Calculated properties

hydroxylated rutile SnO₂(110) at terminal and bridging OH coverages of 4.7 and 4.7 per nm², reaction O-H* + SiMe3(NMe2) → O-SiMe3* + HNMe2 (first ligand exchange), 1.29 nm² cell by rev-vdW-DF2//r²SCAN+rVV10 (remark: not checked against measurements; sensitive to the slab's thickness) => E_ads of the unreacted molecule (negative = bound) -0.72 eV, reaction energy from separated reactants to separated products -0.69 eV, ΔE_rxn from the separated reactants to the adsorbed products, prior to desorption -0.87 eV, desorption energy E_des (gaseous product) 0.18 eV
clean Si₀.₇₅Ge₀.₂₅(001)-(2×1) strained to Si (−1.0%), reaction SiH2Cl2(g) → SiHCl2* + H* (dissociative adsorption; SiHCl2 goes to the Ge atom and H to the Si atom) at the two atoms of one dimer (bare Si and bare Ge), 2.36 nm² cell by rev-vdW-DF2//r²SCAN+rVV10 (remark: not checked against measurements; one random arrangement of the alloy) => E_ads of the unreacted molecule (negative = bound) -0.46 eV, ΔE_rxn from the separated reactants to the product -1.83 eV
OH-terminated amorphous SiO₂ (4.1 OH nm⁻²), reaction O-H* + InMe3 → O-InMe2* + CH4 (first ligand exchange), 1.45 nm² cell by rev-vdW-DF2//r²SCAN+rVV10 (remark: not checked against measurements; one patch of a glass that a learned potential made) => binding energy of the reactant to the surface (negative if bound) -0.68 eV, reaction energy from separated reactants to separated products -1.86 eV, energy of the adsorbed products relative to the separated reactants, prior to desorption -1.94 eV, desorption energy of the gaseous byproduct 0.08 eV
amorphous Si3N4 with 4.3 F and 4.3 NH per nm², etch step (*N)2SiF2 + H2O(g) → (*N)SiF2(OH) + *NH (H2O breaking the Si-N back bond; once the site has reacted with 1 HF), at a site where one Si atom starts bonded to F at 1.58, F at 1.58, N at 1.73, N at 1.74 Å, 1.16 nm² cell by ωB97M-V//r²SCAN+rVV10 (remark: not checked against measurements; one patch of a glass that a learned potential made; one site of one small amorphous model; the surface is metastable, as it has a lower form) => adsorption energy E_ads prior to reaction, with negative values for exothermic adsorption -0.52 eV, minimum ΔE_rxn over the sites sampled (separated reactants → product) -1.21 eV
H-terminated AlN(0001), reaction GeH4(g) + H* → GeH3* + H2(g) (exchange with a surface group; the molecule's H atom bonds to the surface group's H atom, and the rest of the molecule stays on the surface) at a surface Al atom, H on three top atoms in four, 1.00 nm² cell by r²SCAN+rVV10 (remark: not checked against measurements) => E_ads of the unreacted molecule (negative = bound) -0.96 eV, reaction energy from separated reactants to separated products -0.77 eV, ΔE_rxn from the separated reactants to the adsorbed products, prior to desorption -1.19 eV, desorption energy E_des (gaseous product) 0.41 eV
bare monoclinic HfO2(-111), ligand transfer O* + SOCl2 → O-SOCl* + Cl*, which hands Cl to a top Hf atom (originally bonded to 6 O), 1.31 nm² cell by RPBE//r²SCAN+rVV10 (remark: not checked against measurements) => adsorption energy E_ads prior to reaction, with negative values for exothermic adsorption 0.14 eV
Si(111):Cl with one Cl per top Si, etch step (*Si)2SiCl2 + F(g) → (*Si)SiCl2F + *Si• (F• breaking the Si-Si back bond; once the site has reacted with 1 Cl2), 1.15 nm² cell by r²SCAN+rVV10 (remark: not checked against measurements; an adsorbed atom starts beneath the surface; includes the strain of a crowded layer) => adsorption energy E_ads prior to reaction, with negative values for exothermic adsorption -0.50 eV
amorphous InGaZnO₄ surface with an OH density of 6.9 nm⁻², etch step *Ga + *OH + HF(g) → *Ga-F + H2O(g) (HF turning OH into H2O, with its F going to Ga), 1.16 nm² cell by ωB97M-V//r²SCAN+rVV10 (remark: not checked against measurements; one patch of a glass that a learned potential made; the surface is metastable, as it has a lower form) => adsorption energy E_ads prior to reaction, with negative values for exothermic adsorption -0.79 eV, reaction energy from the separated reactants to the separated products -0.33 eV, reaction energy from the separated reactants to the separated products, at the best site found -0.38 eV, ΔE_rxn (separated reactants → adsorbed products, before desorption) -1.04 eV, desorption energy of the product molecule 0.71 eV